DFT results

Mg4Hg3S6Se (R3m) (at 1 GPa) was studied in PET-OMat-S (machine-learned potential), where its min. optical phonon freq. at Γ (imag. as negative) equals 16.93 1/cm.

LaSbO4 (I41/a) was studied in WC, where its theoretical minimum direct band gap equals 2.869 eV.

Sr2AsI (R-3m) was studied in PBEsol (remark: without LO-TO splitting), where its top zone-centre optical mode equals 152 1/cm.

Ag2CdSiS2Te2 (Fmm2) was studied in HSE06, where its theoretical bandgap energy equals 0.9 eV.

Within revM11, Cd2Sc3InO8 (R-3m) ((0001) in-plane biaxial strain of -3.6%) is found to have a theoretical minimum direct band gap of 9.762 eV.

Within HSE06, AgCNS (R3m) is found to have a theoretical minimum direct band gap of 3.803 eV.

Within PET-OMat-S+D3(BJ) (machine-learned potential), LaYSe3 (Pnma) is found to have a bulk modulus B0 of 57 GPa.

Within LDA, ZrTaHf2 (Fm-3m) is found to have a density of states within about 0.2 eV of the Fermi energy of 1.669 states/eV per atom and a mean carrier speed at the Fermi energy of 4.074 10⁵ m/s.

Sr2SiO4 (I4/mmm) was studied in AM05, where its elastic stiffness coefficient c13 equals 83.86 GPa, its elastic stiffness coefficient c33 equals 237.5 GPa, its elastic stiffness coefficient c44 equals 73.94 GPa, its Voigt-Reuss-Hill Poisson ratio ν_VRH equals 0.242, its vL (polycrystal) equals 6.784 km s⁻¹ and its transverse sound velocity vt of the polycrystalline aggregate equals 3.956 km s⁻¹.

rhombohedral Al4C3 (R-3m) (-3% biaxial strain in the (10-10) plane) was studied in PBEsol, where its theoretical bandgap energy equals 0.9 eV. In experiments on unstrained Al4C3 (R-3m), the band gap is 2.0 eV (approximate value).

MnAg2AuS4 (I-42m) was studied in MACE-MPA-0 (machine-learned potential) (remark: doubtful: it relaxed to a cell whose proportions differ from the given one's by over 8%), where its Debye temperature derived from elastic moduli equals 168.2 K.

Within r2SCAN, NaBaSeF (P4/nmm) (using the NaBaTeF cell parameters) is found to have a mean nearest-neighbour (NN) spacing of 2.861 Å and an avg. NN distance at the Se site (4 neighbors) of 2.991 Å.

PbBrI (R-3m) ((0001) in-plane biaxial strain of +1%) was studied in rVV10 (remark: without LO-TO splitting), where its top zone-centre optical mode equals 127 1/cm.

Within r2SCAN, stannite Ag2ZnSiSe4 (I-42m) is found to have a theoretical minimum direct band gap of 0.906 eV.

ScVO4 (Cmcm) was studied in PBEsol, where its Debye temperature derived from elastic moduli equals 524.7 K.

Within mBEEF, Ag2CdZrS4 (I-42m) ((100) in-plane biaxial strain of -1.5%) is found to have a theoretical bandgap energy of 1.7 eV.

Within OFR2, Ca2Cd2AsS2Cl (Imm2) (remark: doubtful) is found to have a hole effective mass mh* harmonically averaged over directions of 1.145 m0.

LuZnPO (R-3m) (-2.4% uniaxial strain along [1-100]) was studied in r2SCAN (remark: doubtful), where its static εr equals 18.

InFeF6 (P-1) was studied in HSE06, where its magnetic moment equals 0.0 Bohr magnetons per atom.

Within PET-OMat-S (machine-learned potential), In4BAs5 (R3m) is found to have a ΔEf of 0.0 eV/atom.

Sr2Nb2O7 (C2/m) was studied in HSE06+BSE, where its Eb^exc of the direct-exciton ground state equals 1.598 eV, its energy of the first bright exciton equals 4.224 eV and its n(589 nm) with excitonic effects equals 1.943. Experiment gives Sr2Nb2O7 (Cmc21) a refractive index of 2.17 (at 589 nm, greatest principal value).

Sr4PbTeSe4 (I4/m) was studied in PBEsol, where its cell volume per atom equals 31 Å³ per atom.

Within SG4, AlB3N4 (P-4m2) ((001) in-plane biaxial strain of +1.2%) is found to have an energy relative to the unstrained structure of 3.946 meV/atom and a mean in-plane stress (negative in compression) of 7.861 GPa.

Within RS-DDH+SOC, ordered Hg0.2Zn0.8Se0.4Te0.6 (R3m) is found to have a theoretical bandgap energy of 0.7 eV.